Computed values

ReI₂⁻(g) → ReI⁻(g) + I(g) was studied in ωB97M-V//ωB97X-D3(BJ) (remark: not checked against measurements), where its energy of dissociation at 0 K equals 3.81 eV.
Within r2SCAN, an In atom (bonded to 5 O and 1 H; to 5 O without the defect; 2.21 Å from the defect) at an O vacancy holding one H (charge -1; as H on metal; the missing O was bonded to 1 In, 1 Ga and 1 Zn; nearest metals Ga at 2.0 Å, In at 2.1 Å, Zn at 2.4 Å, In at 3.2 Å and Zn at 3.5 Å) in amorphous In-Ga-Zn-O (In:Ga:Zn = 1:1:4) (remark: such values missed their lab check, which had only other elements; a learned potential made the glass; it may ionize in a larger cell; metals trap two of the electrons, and in HSE06 such forms are almost never as stable as charge +1) is found to have a ¹¹⁵In quadrupole coupling C_Q (eQV_zz/h) of -265 MHz and a quadrupolar asymmetry parameter ηQ of 0.15.
A N_O center in monoclinic HfZrO₄ (Pc) (ordered alloy, lowest-energy configuration for each charge state) was studied in HSE06 (remark: not checked against measurements), where its relaxation volume in charge state +2 with the Fermi level at the valence band maximum equals 6.4 Å3 and its relaxation volume at charge +2, Fermi level at the bottom of the conduction band equals 9.9 Å3.
a free-standing (001) film of 13 cation layers cut from rutile (P42/mnm) GeO2 (bare) was studied in r2SCAN+rVV10 (remark: not checked against measurements), where its effective coordination number (ECN) in cation layer 7 from the surface, top and bottom averaged equals 6.0.
SiHF₃* dissociation to SiF₃* + H* over the Ru/Si-terminated CsCl-type RuSi(110) slab was studied in r2SCAN+rVV10//rev-vdW-DF2 (remark: the same calculation in rev-vdW-DF2 missed its lab check; a pose with a barely broken bond is lower; the path may rise further; it probably has a faster way to split; only an estimate, as no saddle converged), where its activation energy (Ea) relative to the adsorbed reactant state equals 0.06 eV.
An O atom (bonded to 1 In, 1 Ga and 1 Zn; 3.97 Å from the defect) at interstitial H (charge -1; as a hydroxyl; nearest metals Ga at 2.5 Å, Zn at 2.5 Å, Ga at 2.6 Å, In at 3.0 Å and Zn at 3.4 Å) in amorphous In-Ga-Zn oxide (In:Ga:Zn = 1:3:2) was studied in HSE06 on r2SCAN geometries (remark: such values missed their lab check; a learned potential made the glass; metals trap two of the electrons, and in HSE06 such forms are almost never as stable as charge +1), where its ¹⁷O NMR quadrupolar coupling parameter C_Q equals 4.88 MHz.
(CH₃)₃CN(ads) → CH₃C(CH₂)(CH₃)N(ads) + H(ads) on MoSi₂(112) (tetragonal, Si termination, N precoverage 7.3 nm⁻²) (cell cross-section 1.24 nm^2) was studied in r2SCAN+rVV10//rev-vdW-DF2 (remark: the same calculation in rev-vdW-DF2 missed its lab check on clean surfaces' barriers; the surface itself rearranges; the layer rearranges into a higher form than its reference, and a lower one may exist; the layer has a lower arrangement that the search missed; may include a further rebuilding of the surface), where its activation energy of the reverse reaction from the separately adsorbed products equals 2.46 eV.
The O_N-V_Ga associate in α-GaN (charge +1, spin 3/2, about Cs symmetry, nucleus: Ga with 4 N at 1.93 to 1.95 Å, 1.93 Å from the atom with the most spin) was studied in PBEsol on HSE06 geometries (remark: a state with opposed spins is lower; the ground state is unsure), where its ⁶⁹Ga nuclear quadrupole coupling eQV_zz/h equals 10.4 MHz and its site spin magnetisation (Voronoi-cell integration) equals -0.001 electrons.
an antipolar o-ZrO₂ (100) film (Pbca, freestanding, 6 cation layers thick) (planes indexed in a 10.1 × 5.3 × 5.1 Å lattice, strained by +1.5% along both in-plane axes, bare surfaces) was studied in one-shot HSE06 on r2SCAN+rVV10 orbitals and geometries (remark: not checked against measurements), where its surface energy σ (mean of both faces, relative to the equally strained crystal) equals 1.66 J/m^2, its energy difference ΔE relative to the undeformed monoclinic (P21/c) bulk crystal equals 554.7 meV per cation and its energy of the corresponding bulk at the same strain with respect to unstrained monoclinic (P21/c) bulk equals 79.2 meV per cation.
Within optB88-vdW on rev-vdW-DF2 geometries, an ordered monolayer of the thiol C8H18S (R-SH → RS* + ½ H2, R = octyl) on adsorbate-free Ta(110) surface (3.72 molecules/nm², 2 per cell) (remark: this kind of calculation missed its lab check; such changes were mostly too negative; noisy by about 0.05 eV) is found to have a ΔΦ of -2.10 eV.
Within LC-ωPBE-D3(BJ)/SMD//B3LYP-D4, the splitting of the SiF-Si surface dimer at its Si-Si bond by OH⁻ dissolved in water, on a nine-atom Si(100) cage with added H termination that models silicon (associative pathway, 3 additional explicit waters, etchant concentration 1 mol/L) (remark: this method missed its lab check; the change with temperature is unreliable) is found to have a log10(k_Eyring/s⁻¹) per bond at 80 °C with 1 mol/L etchant of 5.0.
Within TASK, O vacancy near the amorphous Al₂O₃/amorphous In₃GaZn₂O₈ interface (5.2 Å from interface 2 in a-In₃GaZn₂O₈, coordinated by 2 In and 2 Zn) (remark: one site in one model; a metastable level in HSE06; the glass itself may hold the carrier; the same calculation in HSE06 missed its lab check) is found to have a thermodynamic charge-state transition energy (+1/0) measured from the valence band top of amorphous In₃GaZn₂O₈ of 0.91 eV.
Within r2SCAN+rVV10, anatase TiO2 with 1 Be for Ti and 2 F for O in 16 formula units (lowest arrangement found, stress-free, space group P1) (remark: not checked against measurements) is found to have a normalised weight w_O at the valence band edge of 0.96 and a Ti contribution to the conduction band minimum of 0.97.
the bond scission of adsorbed WOCl₃ that gives WOCl₂* and Cl* on tungsten (110) was studied in optB88-vdW//rev-vdW-DF2 (remark: this method puts whole depositions too far uphill), where its reaction energy at infinite separation of the adsorbed species equals -0.30 eV.
Within r2SCAN, an O atom (bonded to 1 Ga and 3 Zn; 2.62 Å from the defect) at an O vacancy (charge +2; the missing O was bonded to 2 Ga and 2 Zn; nearest metals Ga at 2.2 Å, Ga at 2.4 Å, Zn at 2.5 Å, Zn at 2.7 Å and Ga at 3.0 Å) in amorphous ternary oxide containing gallium and zinc in a mole ratio of 5 to 1 (remark: such values missed their lab check; a learned potential made the glass; includes a lasting rearrangement of the glass) is found to have a ¹⁷O NMR quadrupolar coupling parameter C_Q of 2.40 MHz and a quadrupolar asymmetry parameter ηQ of 0.58.
Within PBEsol, wurtzite ZnS with Cd on 25% of the cation sites (stress-free, one quasi-random Zn36Cd12S48 cell) (remark: not checked against measurements) is found to have a unit-cell parameter a of 3.865 Å and a c-axis lattice parameter of 6.329 Å.